DFT results

Pb3In10Te3 (P4/mmm) by r²SCAN+rVV10 -> intraband plasma frequency maximised over crystal directions 6.24 eV, difference between the maximum and minimum plasma frequencies 3.99 eV
TlCsCl2 (Fm-3m) by HSE06 -> calculated minimum direct energy gap 5.21 eV